Computed values

Calculations on Vac_Pt⁰ (site 1 of 5) in trigonal Pt5Se8Te2 (space group P3m1) (45-atom cell) with r2SCAN+D3(BJ) yield a mean outward displacement of first-shell atoms from the defect site of 0.097 Å and a maximum host-atom displacement Δr_max of 0.233 Å.
With r²SCAN, we obtain for Vac_Ca⁰ (next to 3 Ca, 1 La and 12 Zn) in trigonal Ca3LaZn8 (space group P3) (36-atom cell) a mean outward displacement of first-shell atoms from the defect site of -0.007 Å and a maximum host-atom displacement Δr_max of 0.446 Å.
Calculations on a neutral Sr vacancy in BaSrBiAt (space group R3m) (28-atom cell) with HSE06 yield a mean outward displacement of first-shell atoms from the defect site of 0.052 Å and a maximum host-atom displacement Δr_max of 0.159 Å.
With r²SCAN, we obtain for Vac_Cd⁰ (site 2 of 2) in orthorhombic Cd2ZnS3 (space group Pmn21) (24-atom cell) a mean outward displacement of first-shell atoms from the defect site of -0.047 Å and a maximum host-atom displacement Δr_max of 0.125 Å.
Calculations on Va_Mg⁰ in orthorhombic Mg2VO3 (space group Immm) (48-atom cell) with r²SCAN yield a mean outward displacement of first-shell atoms from the defect site of 0.143 Å and a maximum host-atom displacement Δr_max of 0.169 Å.
With r²SCAN, we obtain for Sn_Ge⁰ (site 5 of 6) in monoclinic Sn5Ge6C (space group Cm) (36-atom cell) a mean outward displacement of first-shell atoms from the defect site of 0.124 Å and a maximum host-atom displacement Δr_max of 0.134 Å.
Calculations on Vac_Er⁰ in cubic ErPd3S4 (space group Pm-3n) (32-atom cell) with PBEsol yield a mean outward displacement of first-shell atoms from the defect site of 0.090 Å and a maximum host-atom displacement Δr_max of 0.090 Å.
Calculations on a neutral Zn-on-In antisite in YInZnS3 (space group Cmcm) (36-atom cell) with HSE06 (remark: doubtful: the cell's symmetry or starting geometry may have kept it from a lower structure) yield a mean outward displacement of first-shell atoms from the defect site of -0.053 Å and a maximum host-atom displacement Δr_max of 0.163 Å.
Calculations on Vac_O⁰ in trigonal CsPdO6I (space group P312) (27-atom cell) with r²SCAN yield a mean outward displacement of first-shell atoms from the defect site of -0.044 Å and a maximum host-atom displacement Δr_max of 0.149 Å.
With r²SCAN, we obtain for a neutral Cu-on-Ni antisite (site 1 of 4) in CrNi9Cu2 (space group P4/mmm) (48-atom cell) a mean outward displacement of first-shell atoms from the defect site of 0.013 Å and a maximum host-atom displacement Δr_max of 0.029 Å.
With r²SCAN, we obtain for Pt_Ni⁰ (site 4 of 8) in orthorhombic FePtPd2Ni12 (space group Pmm2) (32-atom cell) a mean outward displacement of first-shell atoms from the defect site of 0.049 Å and a maximum host-atom displacement Δr_max of 0.100 Å.
Calculations on a neutral As vacancy (site 1 of 2) in Y4BiAs2Se (space group P2/m) (32-atom cell) with r²SCAN yield a mean outward displacement of first-shell atoms from the defect site of 0.106 Å and a maximum host-atom displacement Δr_max of 0.117 Å.
With r²SCAN, we obtain for a neutral Al vacancy in La3TiAl2O9 (space group Cmmm) (30-atom cell) a mean outward displacement of first-shell atoms from the defect site of 0.143 Å and a maximum host-atom displacement Δr_max of 0.341 Å.
With HSE06, we obtain for a neutral Sn vacancy in Ca2SnS4 (space group Ama2) (28-atom cell) a mean outward displacement of first-shell atoms from the defect site of -0.544 Å and a maximum host-atom displacement Δr_max of 2.706 Å.
Calculations on Va_Si⁰ (next to 8 Nb and 2 V) in monoclinic Nb4VSi3 (space group C2/c) (32-atom cell) with r²SCAN yield a mean outward displacement of first-shell atoms from the defect site of -0.015 Å and a maximum host-atom displacement Δr_max of 0.082 Å.
Calculations on Vac_O⁰ (6-fold site) in tetragonal BaNi2Sn2O7 (space group I4/mmm) (24-atom cell) with PBEsol (remark: not the ground state) yield a mean outward displacement of first-shell atoms from the defect site of -0.151 Å and a maximum host-atom displacement Δr_max of 0.151 Å.